Calculated properties

According to optB86b-vdW on r²SCAN geometries, Cr migration by the vacancy mechanism in NiAl in Pm-3m (on Ni's site, paired with a vacancy of Ni) has a μ(Cr) in the lowest-energy state of 2.32 Bohr magnetons.